{"compound": "bare Ru(0001)", "system": "reaction Ru(EtCp)2 → C14H17Ru* + H* (by C-H scission; Ru(EtCp)2 = bis(ethylcyclopentadienyl)ruthenium) at a full inhibitor layer of butyl(dimethylamino)dimethylsilane (bound by SiMe2(nBu)(NMe2) → SiC8H20N* + ½ H2; 1.9 per nm²), 1.57 nm² cell, gas at 10 Pa", "method": "transition-state theory on rev-vdW-DF2//r2SCAN+rVV10", "remark": "not checked against measurements; an unconfirmed saddle; assumes that the H is carried off; the inhibitors move aside, over an unknown barrier; with estimated vibrations", "log10 of the net rate per site in s⁻¹, ignoring competing reactions (150 °C)": -4.7, "log10 of the net rate per site in s⁻¹, ignoring competing reactions (250 °C)": -4.1, "log10 of the net rate per site in s⁻¹, ignoring competing reactions (350 °C)": -3.7}
{"compound": "amorphous SiO2 with 4.1 OH per nm²", "system": "bis(N,N'-diisopropylacetamidinato)manganese adsorbed on a full inhibitor layer of (dimethylamino)trimethylsilane (bound by SiMe3(NMe2) + H* → SiC3H9* + C2H7N; 2.8 per nm²), less one molecule per cell,, 1.45 nm² cell", "method": "r2SCAN+rVV10", "remark": "not checked against measurements; crowded by its periodic images; one patch of a glass that a learned potential made; the slab has a lower form", "molecular adsorption energy (negative if bound) [eV]": -0.90}
{"compound": "bare TiN(100) surface", "system": "reaction Ru(tmm)(CO)3 → Ru(tmm)(CO)2* + CO* (Ru(tmm)(CO)3 = tricarbonyl(trimethylenemethane)ruthenium) at a full inhibitor layer of 1,2-ethanedithiol (bound by ethanedithiol → C2H5S2* + ½ H2; 3.4 per nm²), less one molecule per cell,, simulation cell cross-section 1.78 nm²", "method": "r2SCAN+rVV10", "remark": "not checked against measurements; from a constrained structure, not a true saddle; its electronic state is in doubt; the reference layer relaxed to a lower form; the top may be a constrained point on the way into the layer", "transition-state energy (relative to the separated reactants) [eV]": 0.30, "activation barrier (from the adsorbed state) [eV]": 1.20, "shift of the transition-state energy by the inhibitor (inhibited less uninhibited surface, each at its best site) [eV]": 1.07}
{"compound": "clean (110) facet of Mo", "system": "reaction AlCl3 → AlCl2* + Cl* at a full inhibitor layer of butanethiol (bound by BuSH → C4H9S* + ½ H2; 5.9 per nm²), less one molecule per cell,, simulation cell cross-section 1.54 nm²", "method": "r2SCAN+rVV10", "remark": "not checked against measurements; the top may be a constrained point on the way into the layer", "transition-state energy (relative to the separated reactants) [eV]": 0.15, "shift of the transition-state energy by the inhibitor (inhibited less uninhibited surface, each at its best site) [eV]": 2.85}
{"compound": "clean (110) facet of W", "system": "reaction ZrCp(NMe2)3 → Zr(C5H5)(NMe2)2* + NMe2* (ZrCp(NMe2)3 = (cyclopentadienyl)tris(dimethylamido)zirconium) at a full inhibitor layer of butanethiol (bound by BuSH → C4H9S* + ½ H2; 6.1 per nm²), less one molecule per cell,, A = 1.48 nm², P = 10 Pa", "method": "transition-state theory on rev-vdW-DF2//r2SCAN+rVV10", "remark": "not checked against measurements; a surface atom is drawn up, over an unknown barrier; from a constrained structure, not a true saddle; the reference layer relaxed to a lower form; with estimated vibrations", "log10 of the rate constant of the reaction from the adsorbed state in s⁻¹ (250 °C)": -55.0}
{"compound": "amorphous HfO2 with 6.7 OH per nm²", "system": "reaction C2H5S* + H2O → EtSH + OH* at a full inhibitor layer of ethanethiol (bound by EtSH + OH* → C2H5S* + H2O; 3.3 per nm²), 1.19 nm² cell", "method": "r2SCAN+rVV10", "remark": "one patch of a glass that a learned potential made; the reference surface relaxed to a lower form; the saddle may be that of another motion", "H-S distance at the transition state (a bond that the reaction forms) [Å]": 1.79, "O-Hf distance at the transition state (a bond that the reaction forms) [Å]": 2.24, "O-H distance at the transition state (a bond that the reaction breaks) [Å]": 1.06, "S-Hf distance at the transition state (a bond that the reaction breaks, shorter of two) [Å]": 2.69, "S-Hf distance at the transition state (a bond that the reaction breaks, longer of two) [Å]": 4.57, "lower bound on the transition state's imaginary frequency [cm-1]": 81}
{"compound": "amorphous Al2O3 with 7.2 OH per nm², carrying the product of O-H* + MoOF4 → O-MoOF3* + HF", "system": "H2 adsorbed, 1.11 nm² cell, gas at 10 Pa", "method": "transition-state theory on HSE06-D3(BJ)//r2SCAN+rVV10", "remark": "not checked against measurements; one patch of a glass that a learned potential made; the slab has a lower form", "log10 of the equilibrium fractional coverage by the intact molecule, ignoring reactions (250 °C)": -7.8}
{"compound": "clean (100) facet of Cu", "system": "tricarbonyl(trimethylenemethane)ruthenium adsorbed on a full inhibitor layer of butanethiol (bound by BuSH → C4H9S* + ½ H2; 5.9 per nm²), simulation cell cross-section 1.01 nm²", "method": "r2SCAN+rVV10", "shortest distance from the molecule's C to an inhibitor's H [Å]": 2.74, "height of the precursor's Ru above the undisturbed layer's top heavy atom [Å]": 3.4, "net Bader charge of the adsorbed molecule [e]": -0.01}
{"compound": "bare (001) face of TiSi2 in the C54 structure (Strukturbericht notation)", "system": "reaction C5H7O2* + H2 → Hacac + H* at a full inhibitor layer of acetylacetone (enol) (bound by Hacac → C5H7O2* + H*; 2.6 per nm²), A = 1.57 nm², P = 10 Pa", "method": "transition-state theory on r2SCAN+rVV10", "remark": "this method missed its lab check on layers' densities and losses; from a constrained structure, not a true saddle; the slab has a lower form; with estimated vibrations", "Arrhenius activation energy of the reaction from the adsorbed state (250 °C) [eV]": 0.87, "log10 of the prefactor of the reaction from the adsorbed state in s⁻¹ (250 °C)": 10.9, "log10 of the rate constant of the reaction from the adsorbed state in s⁻¹ (250 °C)": 2.5, "log10 of the reaction probability per collision (250 °C)": -21.4}
{"compound": "amorphous Si2N2O with 1.7 NH2, 3.4 OH and 3.4 NH per nm²", "system": "reaction O-H* + Hf(MeCp)2Me(OMe) → O-Hf(MeCp)2(OMe)* + CH4 (Hf(MeCp)2Me(OMe) = methoxo(methyl)bis(methylcyclopentadienyl)hafnium), 1.18 nm² cell, gas at 10 Pa", "method": "transition-state theory on ωB97M-V//r2SCAN+rVV10", "remark": "r2SCAN+rVV10 missed its lab check on sticking probabilities; its edge-sharing tetrahedra may be unusually reactive; one patch of a glass that a learned potential made; the slab has a lower form; with estimated vibrations", "log10 of the rate constant of the reaction from the adsorbed state in s⁻¹ (250 °C)": 1.5}